First-principles data

Formula & Symmetry & Case & Theory & Remark & Result \\
\hline
W2CoB2 & Immm & (100) top surface, current in that plane and perpendicular to [010], single crystal with fully diffuse surfaces & r2SCAN + a Boltzmann size-effect model & not checked against measurements; its bulk resistivity comes from a calculation that missed its lab check & thin-film resistivity at 295 K and 5 nm thickness 40.1 uOhm cm; thin-film resistivity at 295 K and 10 nm thickness 32.3 uOhm cm; thin-film resistivity at 295 K and 20 nm thickness 28.3 uOhm cm \\
InGaZnO$_4$ with an amorphous structure & - & Ga atom (bonded to 5 O; 3.82 Å from the defect) at an O vacancy (charge 0; the missing O was bonded to 3 In and 1 Zn; nearest metals Zn at 1.6 Å, In at 1.6 Å, In at 2.3 Å, In at 2.5 Å and Ga at 3.6 Å) & LAK on r2SCAN geometries & such values missed their lab check; a learned potential made the glass; the sign means little, as η is near 1 & gallium-71 quadrupolar coupling C_Q 13.7 MHz \\
freestanding (001)-oriented ZrO$_2$ thin film 6 cation layers thick, cut from the ferroelectric orthorhombic Pca2_1 phase & - & polar axis: c, cell area: 27 Å², adsorbed H$_2$O: 3 per face, H⁺ moved from positive to negative face: 1 & r2SCAN+rVV10 & not checked against measurements & interlayer separation Δz between cation planes 1 and 2 (plane 1 at the positive polar surface) 2.536 Å; interlayer separation Δz between cation planes 2 and 3 (plane 1 at the positive polar surface) 2.529 Å; interlayer separation Δz between cation planes 3 and 4 (plane 1 at the positive polar surface) 2.538 Å; interlayer separation Δz between cation planes 4 and 5 (plane 1 at the positive polar surface) 2.545 Å; interlayer separation Δz between cation planes 5 and 6 (plane 1 at the positive polar surface) 2.521 Å \\
NH$_2$-terminated α-cristobalite SiO$_2$(101) (4.9 NH$_2$/nm²) & - & band of the antisymmetric N-H stretch of weakly hydrogen-bonded NH2 bonded to Si (one mode per cell) at the reacting site before the step N-H* + SiMe3(NMe2) → N-SiMe3* + HNMe2, lateral cell size 1.6 nm² & DFT (PBEsol) & such values missed their lab check in r2SCAN+rVV10; one of several forms of this termination & ω$_{harm}$ 3513 1/cm \\